{"compound": "SrMnO2", "space_group": "Pna2_1", "method": "DFT-r2SCAN", "calculated band gap [eV]": 1.14}
{"compound": "FeAuSi2", "space_group": "P2/c", "method": "DFT-r2SCAN", "calculated band gap [eV]": 0.00}